Simulation summary

compound & system & functional & result \\
\hline
gaseous SnEtCl⁺ & doublet, cation of: chloro(ethyl)tin & ωB97X-D3(BJ) & Hirshfeld charge of the tin atom 0.79 e; net Hirshfeld charge on the Et ligand 0.30 e; Hirshfeld charge of the chlorine atom -0.09 e; Hirshfeld spin population on the Sn atom 0.36; Hirshfeld spin population of the C2H5 ligand 0.59; Hirshfeld spin population on the Cl atom 0.05 \\
gaseous Sn(SH)2⁻ & doublet, anion of: bis(sulfanyl)tin & ωB97X-D3(BJ) & Hirshfeld charge of the tin atom -0.23 e; stockholder (Hirshfeld) charge on each SH fragment -0.39 e; Hirshfeld spin population on the Sn atom 0.86; Hirshfeld spin population on each sulfanyl ligand 0.07 \\
gaseous SnHI3⁺ & doublet, cation of: hydridotriiodotin & ωB97X-D3(BJ) & Hirshfeld charge of the tin atom 0.46 e; Hirshfeld charge of the hydrogen atom 0.01 e; least positive Hirshfeld partial charge among the iodine atoms 0.10 e; Hirshfeld charge of the most positive iodine atom 0.22 e; Hirshfeld spin population on the Sn atom 0.01; Hirshfeld spin population on the H atom 0.00 \\
gaseous SnI3⁻ & singlet, anion of: tin triiodide & ωB97X-D3(BJ) & Hirshfeld charge of the tin atom 0.08 e; Hirshfeld partial charge on each iodine atom -0.36 e \\